When a Cl atom (in CH3AlCl; bonded to Al, and to Ga of the surface) of reacted AlMe2Cl (split into CH3AlCl (on Ga and N) and CH3 (on Ga)) on bare GaN(10-10) (coverage 1.01 per nm²) is calculated with r2SCAN ΔSCF on r2SCAN+rVV10 geometries (remark: its lab check passed, but had no case like this; other products may be lower), the Cl 2p3/2 binding energy (referenced to the vacuum level of the adsorbate-free surface, calibrated to one measured line) is 204.48 eV.